At the r2SCAN meta-GGA level, Sr4Zn3F14 in P-62m shows a mean electron mass of 0.57 electron masses.
According to BEEF-vdW, the (110) surface of YSc2Al in P4mm (9.4 Å film) (remark: doubtful: it includes the strain energy of another functional's geometry) has a surface energy of 1.14 J/m².
At the GGA-PBEsol level, La3Ag2NiSn3 in P-62m shows an energy of formation of -0.59 eV per atom.
At the vdW-DF3-opt2 level, In-site Bi in In3Te4 in P-43m (1 of 12 replaced) shows a density of states within about 0.4 eV of the Fermi level of 0.371 states/eV per atom.
At the r2SCAN meta-GGA level, Fe substituting for Pt (site 1 of 4) in CoPt4Ni3Si8 in Pm (1 in 8) shows a density of states within about 0.4 eV of the Fermi level of 0.256 states/eV per atom.
At the DFT-LDA level, BiNiF6 in R-3 shows a density of states within about 0.4 eV of the Fermi level of 0.598 states/eV per atom and a largest spin moment on one atom of 1.456 μB.
At the mBEEF level, O-site C (site 2 of 4) in CaGa4O7 in C2/c (x_C = 3.57%) shows a net spin moment of the cell of 2 μB and a largest spin moment on one atom of 0.850 μB.
At the r²SCAN+D3(BJ) level, monoclinic vanadium ditelluride (remark: doubtful) shows a volume of 25.7 Å³ per atom.
According to r2SCAN meta-GGA, a neutral vacant Ca site (site 1 of 2) in Ca2SnBiO6 in R3 (relative to the pure elements, supercell of 30 atoms) has a defect formation energy of 7.14 eV.
According to HISS, Y4Pd2Ag in R-3m has a calculated band gap of 0.00 eV.
According to r2SCAN meta-GGA, Cl substituting for S in Li4SSe in P4/mmm (1 in 4) has a lattice constant a of 4.141 Å, a lattice constant c of 5.851 Å and a change in volume per atom of 1.559 %.
At the r2SCAN meta-GGA level, a neutral vacant In site (site 3 of 3) in In3Ga2AlP6 in Pm (24-site supercell) (remark: doubtful) shows a net spin moment of the cell of 0.985 μB.
At the HISS level, the (101) Pd3Al surface in I4/mcm (d_slab = 8.9 Å) shows a density of states within about 0.2 eV of the Fermi level of 0.215 states/eV per atom.
According to HSE06 hybrid DFT, a film with its surfaces parallel to the (010) planes of Au4AgSn (thickness t ≈ 13 Å (ordered-cell indices)) (remark: doubtful) has a density of states within about 0.2 eV of the Fermi level of 0.189 states/eV per atom.
At the optB86b-vdW level, Pt2Sn5 in R-3m (remark: doubtful: it includes the strain energy of another functional's geometry) shows an energy of formation of -0.36 eV per atom.
According to PET-OMat-S (machine-learned potential), Zn-site In (8-fold site) in Ir2AuZn3 in C2/m (1 of 12 replaced) has a substitution energy of 0.65 eV.
At the MGGAC level, the (100) ordered In0.5Ga0.5S surface in C2/c (d_slab = 11.7 Å) shows a calculated smallest direct gap of 0.856 eV.
At the HSE06+D3(BJ) level, a nanosheet of LaAt3 in Cmcm (thickness of 2 layers) shows an electron affinity of 3.54 eV.
According to HSE12s, a film with its surfaces parallel to the (100) planes of Ba2CdB2O6 (slab thickness of about 8 Å) has a calculated smallest direct gap of 4.346 eV.
At the DD-r²SCANH level, Ca8N4Se in I-4m2 shows a calculated widest gap near the Fermi level of 1.552 eV and a calculated gap between filled and empty levels of 1.552 eV.
According to PET-OMAD-S (machine-learned potential), YSc2Hf3C3N3 in Cm has a bulk modulus of 201 GPa.
According to GGA-PBEsol, the (10-10) Hf6AlAs2 surface in P-62m (d_slab = 12.5 Å) has a density of states within about 0.2 eV of the Fermi level of 0.897 states/eV per atom.
At the HSE06 hybrid DFT level, the (111) surface plane of niobium (Nb) in Fd-3m (d_slab = 6.6 Å) shows a density of states within about 0.2 eV of the Fermi level of 0.610 states/eV per atom.
According to PET-OMat-S (machine-learned potential), Pt3AgCu8 in C2/m has a shear modulus (Hill average) of 53.22 GPa, a Young's modulus (Hill average) of 143.9 GPa, a Poisson's ratio (Hill average) of 0.352, a longitudinal speed of sound in a polycrystal of 4.317 km/s, a transverse speed of sound in a polycrystal of 2.065 km/s and an elastic Debye temperature of 291.7 K.